{"compound": "the gas-phase insertion Nb(CH3)3Cl2 + SiF2 → Nb(SiF2CH3)(CH3)2Cl2", "method": "transition-state theory with Eckart tunneling on ωB97M-V//ωB97X-D3(BJ)", "remark": "this method missed its lab check on rates; overstated, as the saddle lies below the reactants; may be far slower at low pressure", "log₁₀ reaction probability per collision (100 °C, high-pressure limit)": -3.5, "log₁₀ reaction probability per collision (200 °C, high-pressure limit)": -3.6, "log₁₀ reaction probability per collision (300 °C, high-pressure limit)": -3.7, "log₁₀ reaction probability per collision (400 °C, high-pressure limit)": -3.8}
{"compound": "elementary step Ru(acac)3* → Ru(acac)2* + acac* on Ru(10-15) with 5.9 CO nm⁻² preadsorbed", "system": "1.69 nm² cell, acac: acetylacetonate", "method": "rev-vdW-DF2", "remark": "this method missed its lab check on clean surfaces' barriers; any barrier to entering the layer is left out", "transition-state energy relative to the gas-phase reactant [eV]": -3.88}
{"compound": "clean (-111) face of ZrO2 in the monoclinic phase", "system": "surface Zr atom (bonded to 6 O, and to Cl of the adsorbate; 1.4 Å below the adsorbate-free surface's top heavy atom; one of 3 alike) beside intact adsorbed Si2Cl6, coverage 0.75 per nm²", "method": "r2SCAN ΔSCF on r2SCAN+rVV10 geometries", "remark": "its lab check passed, but had no case like this; at best metastable, as a reacted form is lower; less sure for a transition metal in a compound", "zirconium 3d5/2 core-electron binding energy shift (ΔCEBE) from the same level in the substrate [eV]": 0.06, "initial-state term of ΔEB(Zr 3d5/2) relative to the substrate line [eV]": 0.04, "final-state (screening) contribution to the Zr 3d5/2 binding energy shift from the substrate line [eV]": 0.02}
{"compound": "wurtzite aluminum nitride", "system": "Hf incorporated on the Al sublattice adjacent to Si incorporated on the Al sublattice, in its lowest form at each charge", "method": "DD-r2SCAN", "remark": "not checked against measurements", "lowest eigenvalue of the elastic dipole tensor in charge state 0 (positive for lattice expansion) [eV]": 7.8, "second-largest principal component of the elastic dipole tensor for charge state 0 (positive if the defect expands the lattice) [eV]": 10.6, "maximum eigenvalue of the elastic dipole tensor Pij for q = 0 (positive = expansive) [eV]": 13.8}
{"compound": "tetragonal strontium titanate", "system": "Re incorporated on the Ti sublattice, net spin 0 μB at charge +3 and 1 μB at charge +2", "method": "HSE06", "remark": "the carrier changes its orbital on the way; depends on the cell's size; may include a distortion of the host itself; from an extrapolated curve; such barriers missed their lab check, and real ones can be far lower", "Eb,n (classical, CC diagram, q = +3 before capture) [eV]": 0.03}
{"compound": "hydroxyl-covered β-Ga2O3(010) slab with 5.8 terminal and 5.8 bridging OH per nm² of surface", "system": "O atom (in C4H10GaO; bonded to C and Ga, and to Ga of the surface; accepting an H bond from O) of the adsorbed product of the step O-GaEt2* + N2O → O-GaEt(OEt)* + N2 (earlier: GaEt3 binds at O-H and loses Et as C2H6), coverage 0.73 per nm²", "method": "r2SCAN ΔSCF on r2SCAN+rVV10 geometries", "remark": "its lab check passed, but had no case like this; the product may have lower forms", "EB(O 1s) (adsorbate-free surface E_vac = 0, calibrated to one experimental line) [eV]": 536.87, "oxygen 1s core-electron binding energy shift (ΔCEBE) from the same level in the substrate [eV]": 1.13, "initial-state term of ΔEB(O 1s) relative to the substrate line [eV]": 0.74, "final-state (screening) contribution to the O 1s binding energy shift from the substrate line [eV]": 0.39}
{"compound": "amorphous InGaZnO4", "system": "Ga atom (neighbours O at 1.88, 1.93, 1.93 and 1.94 Å; H at 1.68 Å; nearest metal Ga at 3.05 Å; 1.68 Å from the defect) at an O vacancy holding one H (charge -1; as H on metal; the missing O was bonded to 1 In, 2 Ga and 1 Zn; nearest metals Zn at 1.9 Å, Ga at 1.9 Å, In at 2.5 Å, Ga at 2.9 Å and Ga at 3.1 Å)", "method": "r2SCAN", "remark": "such values missed their lab check; a learned potential made the glass; it may ionize in a larger cell; metals trap two of the electrons, and in HSE06 such forms are almost never as stable as charge +1; includes a lasting rearrangement of the glass", "⁷¹Ga QCC (C_Q) [MHz]": 16.3, "EFG asymmetry parameter η": 0.02}
{"compound": "protolysis MoO2I2 + (CH3)2NNH2 → MoO2(CH3N(CH3)NH)I + HI (gas phase)", "method": "ωB97X-D3(BJ)", "R_Mo–I (reacting bond in reactant 1) [angstrom]": 2.57, "Mayer bond order of the reacting Mo-I bond in the first reactant": 1.12, "atomic charge of Mo in the first reactant from Hirshfeld population analysis [e]": 0.75, "H–N bond length (reacting bond, second reactant) [angstrom]": 1.01, "H-N Mayer BO (reacting bond, reactant 2)": 0.99}